First-principles data

crystal & space group & case & theory & result \\
\hline
orthorhombic perovskite YGaO$_3$ & - & interstitial Al atom & the study of a defect (r²SCAN, against HSE06's band edges) & defect formation enthalpy at mid-gap E$_F$ under the growth conditions most favourable to the defect 3.38 eV; interstitial E$_f$ at E$_F$ = E$_g$/2 (elemental chemical potential) 0.28 eV \\
ScHf$_3$N$_4$ & Pm-3m & interstitial H atom & r2SCAN & H binding energy (one added atom) -1.53 eV; relaxation volume Ω$_{rel}$ of an interstitial hydrogen atom 3.3 Å3; change in total magnetic moment of the cell on adding one H atom 0.00 Bohr magnetons \\
CdBe$_2$S$_3$ & Fdd2 & (100) facet & band alignment in G0W0 (on r²SCAN's bands) & ionization energy (G0W0) 7.38 eV; electron affinity χ of the lowest-energy surface from G_0W_0 2.82 eV \\
Hf$_4$CN$_3$ & R-3m & (01-15) facet & r2SCAN & electron work function 3.10 eV \\